With r2SCAN+rVV10, we obtain for Zr2SnO6 (space group P21/c) an energy of formation of -3.14 eV per atom. With r2SCAN+rVV10, we obtain for AsTeF (space group P21) an energy of formation of -0.99 eV per atom.